formula & space group & case & method & result \\
\hline
V4C2As3P & Pm, monoclinic & - & rVV10 & volume 15.0 Å³ per atom \\
Pd8Al & I4/mmm, tetragonal & - & GFN1-xTB (tight binding) & elastic constant C44 37.49 GPa; Poisson's ratio (Hill average) 0.427; longitudinal speed of sound in a polycrystal 3.982 km/s; transverse speed of sound in a polycrystal 1.423 km/s; elastic Debye temperature 193.3 K \\
Mg2ScPd2 & C2/m, monoclinic & +0.8% uniaxial strain along [001] & r2SCAN & lowest optical phonon at the zone centre (negative if imaginary) 83.24 cm⁻¹ \\
ZrAuGa & F-43m & - & HSE06 & bulk modulus 129 GPa \\
MgAuCuSn & F-43m & - & r2SCAN & density 9.435 g/cm³; mean distance to the nearest neighbour 2.847 Å; lattice constant a 6.574 Å; mean distance from the Au site to its 8 nearest neighbours 2.847 Å \\
RuTaO4 & I41md & - & OFR2 & density of states within about 0.4 eV of the Fermi level 0.346 states/eV per atom; spin polarisation near the Fermi level -7.58 %; largest spin moment on one atom 0.708 μB \\
HfIrCu4 & F-43m, cubic & - & SOGGA11 & density of states within about 0.2 eV of the Fermi level 0.790 states/eV per atom \\
Au2Ga2Se3Te & R3m & - & HISS & theoretical band gap 0.00 eV \\